Within PET-OMat-S (machine-learned potential), iron antimonate in I41md (under biaxial strain of +2.4% in the (001) plane, other dimensions fixed) is found to have an energy relative to the unstrained cell of 13.80 meV/atom and a mean in-plane stress, positive in tension of 7.472 GPa. Within PET-MAD-S 1.6 (machine-learned potential), ordered Ba0.5Ca0.5N2 in C2 (under +3% shear between [001] and [010]) is found to have an energy relative to the unstrained cell of 1.566 meV/atom and a shear stress of 1.041 GPa. Within BEEF-vdW, SnSi7C2Ge6 in R3m ((0001) in-plane biaxial strain of +0.8%) is found to have an energy relative to the unstrained cell of 1.422 meV/atom and a mean in-plane stress, positive in tension of 1.481 GPa. Within DFT-PBEsol, Ga6AlInAs7Sb in Cm (-0.5% uniaxial strain along [001]) is found to have an energy relative to the unstrained cell of 0.201 meV/atom and a uniaxial stress, positive in tension of -0.497 GPa. Ca2Cd3Cu2 in C2/m ((001) in-plane biaxial strain of +1.6%) was studied in PET-OMat-S (machine-learned potential), where its energy relative to the unstrained cell equals 2.162 meV/atom and its mean in-plane stress, positive in tension equals 0.933 GPa. anatase titanium dioxide ((001) in-plane biaxial strain of -2%) was studied in GFN1-xTB (tight binding), where its energy relative to the unstrained cell equals 5.577 meV/atom and its mean in-plane stress, positive in tension equals -4.366 GPa. Within EAM (force field), C14 TaCo2 (uniaxial strain ∥ [11-20]: +4.5%) is found to have an energy relative to the unstrained cell of 13.72 meV/atom and a uniaxial stress, positive in tension of 7.136 GPa. Within MACE-MPA-0 (machine-learned potential), SnHg3Se4 in I-42m (uniaxial strain ∥ [100]: +1%) is found to have an energy relative to the unstrained cell of 0.094 meV/atom and a uniaxial stress, positive in tension of 0.102 GPa. ScInTe3 in Cmc21 (-3% uniaxial strain along [100]) was studied in MACE-MPA-0+D3(BJ) (machine-learned potential), where its energy relative to the unstrained cell equals 4.119 meV/atom and its uniaxial stress, positive in tension equals -1.366 GPa. Within DFT-PBEsol, NaInO2 in R-3m (-2.4% uniaxial strain along [1-100]) is found to have an energy relative to the unstrained cell of 4.324 meV/atom and a uniaxial stress, positive in tension of -4.663 GPa. Within PET-MAD-S 1.6 (machine-learned potential), RaN2 in C2/c (-0.75% biaxial strain in the (010) plane) is found to have an energy relative to the unstrained cell of 0.388 meV/atom and a mean in-plane stress, positive in tension of -0.389 GPa. W5Mo in C2/m ((100) in-plane biaxial strain of +2.4%) was studied in EAM (force field), where its energy relative to the unstrained cell equals 30.27 meV/atom and its mean in-plane stress, positive in tension equals 12.33 GPa. Within PET-OMat-S (machine-learned potential), FeB-type MnB in Pnma (+1.5% uniaxial strain along [010]) is found to have an energy relative to the unstrained cell of 2.934 meV/atom and a uniaxial stress, positive in tension of 7.575 GPa. V5Ge3 in P63/mcm ((0001) in-plane biaxial strain of -1.5%) was studied in CHGNet 0.3.0 (machine-learned potential), where its energy relative to the unstrained cell equals 3.384 meV/atom and its mean in-plane stress, positive in tension equals -2.716 GPa. Within CHGNet 0.3.0 (machine-learned potential), Mn2Ge in P63/mmc ((0001) in-plane biaxial strain of +2.25%) is found to have an energy relative to the unstrained cell of 9.478 meV/atom and a mean in-plane stress, positive in tension of 5.687 GPa. Ru6In5Sn in Cmmm ((001) in-plane biaxial strain of -1%) was studied in MACE-MPA-0 (machine-learned potential), where its energy relative to the unstrained cell equals 2.551 meV/atom and its mean in-plane stress, positive in tension equals -2.430 GPa. ZrPtSi in Pnma (+2% uniaxial deformation along [001], cell otherwise fixed) was studied in r²SCAN+SOC, where its energy relative to the unstrained cell equals 7.102 meV/atom and its uniaxial stress, positive in tension equals 6.732 GPa. SrTa4O11 in P6322 (uniaxial strain ∥ [1-100]: +1%) was studied in DFT-r2SCAN, where its energy relative to the unstrained cell equals 0.030 meV/atom and its uniaxial stress, positive in tension equals 0.203 GPa. In2F3 in C2/m (+1.5% biaxial strain in the (001) plane, other dimensions held) was studied in DFT-PBEsol, where its energy relative to the unstrained cell equals 1.279 meV/atom and its mean in-plane stress, positive in tension equals 1.273 GPa. Nb6AlGaC2 in Amm2 ((010) in-plane biaxial strain of +3%) was studied in PET-OMat-S (machine-learned potential), where its energy relative to the unstrained cell equals 18.64 meV/atom and its mean in-plane stress, positive in tension equals 6.244 GPa. WTiIr2O8 in Cmm2 ((100) in-plane biaxial strain of -1%) was studied in DFT-PBEsol, where its energy relative to the unstrained cell equals 4.419 meV/atom and its mean in-plane stress, positive in tension equals -6.227 GPa. GeBi6Te10 in R-3m ((0001) in-plane biaxial strain of -3.6%) was studied in r²SCAN+D3(BJ), where its energy relative to the unstrained cell equals 21.08 meV/atom and its mean in-plane stress, positive in tension equals -2.859 GPa. Within PET-OMat-S+D3(BJ) (machine-learned potential), C8H6S2 in P21/c (uniaxial strain ∥ [001]: +1.5%) is found to have an energy relative to the unstrained cell of 0.052 meV/atom and a uniaxial stress, positive in tension of 0.050 GPa. Within DFT-r2SCAN, cubic potassium hexachlorostannate in Fm-3m (under biaxial strain of +2% in the (001) plane, other dimensions fixed) is found to have an energy relative to the unstrained cell of 1.585 meV/atom and a mean in-plane stress, positive in tension of 0.634 GPa.